First-principles data

PBE gives hexagonal ScSb (scandium monoantimonide) in P6_3/mmc, #194 an isotropic shear modulus μ (Hill approximation) of 11.32 GPa, an E_VRH of 31.55 GPa and a Poisson's ratio (Voigt–Reuss–Hill average) of 0.393.
PBE gives In2GaP3 in P3m1 (+1% biaxial strain in the (0001) plane) an out-of-plane strain normal to (0001) of -0.536 %.